First-principles data

* barium magnesium fluoride Ba2MgF6 (I4/mmm): the Bethe-Salpeter equation (on r2SCAN's bands) S_1 exciton binding energy (BSE) 1.276 eV, energy offset ΔE of the lowest optically bright exciton from the lowest singlet state 612 meV, total oscillator strength density of the lowest-lying bright exciton 0.57 per nm³, polarization-maximized oscillator strength of the lowest bright excitonic transition 0.9 per nm³, exciton singlet–triplet splitting 51.8 meV
* SiBPO6 (P2_12_12_1), gap: G0W0: the Bethe-Salpeter equation (on r2SCAN's bands) S_1 exciton binding energy (BSE) 1.168 eV, energy offset ΔE of the lowest optically bright exciton from the lowest singlet state 681 meV, energy spacing from the lowest singlet exciton (S_1) to the first nondark one 56 meV, exciton singlet–triplet splitting 215.7 meV
* cesium lead fluoride Cs2PbF6 (P6_3mc), gap: HSE06: the Bethe-Salpeter equation (on r2SCAN's bands) S_1 exciton binding energy (BSE) 2.823 eV, energy offset ΔE of the lowest optically bright exciton from the lowest singlet state 489 meV, total oscillator strength density of the lowest-lying bright exciton 0.45 per nm³, polarization-maximized oscillator strength of the lowest bright excitonic transition 1.3 per nm³, exciton singlet–triplet splitting 689.7 meV
* lutetium bismuth tungsten oxide LuBiWO6 (Cc): the Bethe-Salpeter equation (on r2SCAN's bands) S_1 exciton binding energy (BSE) 0.694 eV, energy spacing from the lowest singlet exciton (S_1) to the first nondark one 0.000 meV, exciton singlet–triplet splitting 90.1 meV
* potassium tantalum fluoride KTaF6 (Fm-3m): the Bethe-Salpeter equation (on r2SCAN's bands) S_1 exciton binding energy (BSE) 4.855 eV, energy offset ΔE of the lowest optically bright exciton from the lowest singlet state 665 meV, total oscillator strength density of the lowest-lying bright exciton 0.21 per nm³, polarization-maximized oscillator strength of the lowest bright excitonic transition 0.2 per nm³, exciton singlet–triplet splitting 431.8 meV
* MgS2O7 (C2): the Bethe-Salpeter equation (on r2SCAN's bands) S_1 exciton binding energy (BSE) 2.010 eV, energy offset ΔE of the lowest optically bright exciton from the lowest singlet state 879 meV, energy spacing from the lowest singlet exciton (S_1) to the first nondark one 424 meV, total oscillator strength density of the lowest-lying bright exciton 0.18 per nm³, polarization-maximized oscillator strength of the lowest bright excitonic transition 0.6 per nm³, exciton singlet–triplet splitting 370.4 meV
* AcHCl2 (P6_3/mmc): the Bethe-Salpeter equation (on r2SCAN's bands) S_1 exciton binding energy (BSE) 1.237 eV, energy offset ΔE of the lowest optically bright exciton from the lowest singlet state 37 meV, total oscillator strength density of the lowest-lying bright exciton 7.67 per nm³, polarization-maximized oscillator strength of the lowest bright excitonic transition 11.5 per nm³, exciton singlet–triplet splitting 392.7 meV
* cristobalite-type BAsO4: the Bethe-Salpeter equation (on r2SCAN's bands) S_1 exciton binding energy (BSE) 1.832 eV, energy offset ΔE of the lowest optically bright exciton from the lowest singlet state 0.000 meV, total oscillator strength density of the lowest-lying bright exciton 0.24 per nm³, polarization-maximized oscillator strength of the lowest bright excitonic transition 0.4 per nm³, exciton singlet–triplet splitting 583.0 meV
* rubidium fluoride RbF (R3m), gap: HSE06: the Bethe-Salpeter equation (on r2SCAN's bands) S_1 exciton binding energy (BSE) 1.486 eV, energy offset ΔE of the lowest optically bright exciton from the lowest singlet state 0.000 meV, total oscillator strength density of the lowest-lying bright exciton 1.51 per nm³, polarization-maximized oscillator strength of the lowest bright excitonic transition 2.3 per nm³; vs measured: RbF (Fm-3m): exciton binding energy 0.8 eV (tightly bound (Frenkel) exciton)
* Cs4SnCl6 (R-3c): the Bethe-Salpeter equation (on r2SCAN's bands) S_1 exciton binding energy (BSE) 1.184 eV, energy offset ΔE of the lowest optically bright exciton from the lowest singlet state 0.000 meV, energy spacing from the lowest singlet exciton (S_1) to the first nondark one 0.000 meV, total oscillator strength density of the lowest-lying bright exciton 0.92 per nm³, polarization-maximized oscillator strength of the lowest bright excitonic transition 2.8 per nm³, exciton singlet–triplet splitting 965.0 meV
* β-Li3VO4, gap: HSE06: the Bethe-Salpeter equation (on r2SCAN's bands) S_1 exciton binding energy (BSE) 2.835 eV, energy offset ΔE of the lowest optically bright exciton from the lowest singlet state 328 meV, total oscillator strength density of the lowest-lying bright exciton 0.24 per nm³, polarization-maximized oscillator strength of the lowest bright excitonic transition 0.7 per nm³, exciton singlet–triplet splitting 363.0 meV
* cesium silver bismuth fluoride Cs2AgBiF6 (Fm-3m), gap: HSE06: the Bethe-Salpeter equation (on r2SCAN's bands) S_1 exciton binding energy (BSE) 2.238 eV, energy offset ΔE of the lowest optically bright exciton from the lowest singlet state 1292 meV, total oscillator strength density of the lowest-lying bright exciton 5.03 per nm³, polarization-maximized oscillator strength of the lowest bright excitonic transition 5.0 per nm³, exciton singlet–triplet splitting 410.4 meV
* sodium palladium hydride Na2PdH4 (P4/mmm): the Bethe-Salpeter equation (on r2SCAN's bands) S_1 exciton binding energy (BSE) 0.483 eV, energy offset ΔE of the lowest optically bright exciton from the lowest singlet state 0.000 meV, total oscillator strength density of the lowest-lying bright exciton 4.19 per nm³, polarization-maximized oscillator strength of the lowest bright excitonic transition 12.6 per nm³
* yttrium protactinium oxide YPaO4 (R-3m), gap: HSE06: the Bethe-Salpeter equation (on r2SCAN's bands) S_1 exciton binding energy (BSE) 0.849 eV, energy offset ΔE of the lowest optically bright exciton from the lowest singlet state 377 meV, total oscillator strength density of the lowest-lying bright exciton 0.70 per nm³, polarization-maximized oscillator strength of the lowest bright excitonic transition 1.0 per nm³, exciton singlet–triplet splitting 283.0 meV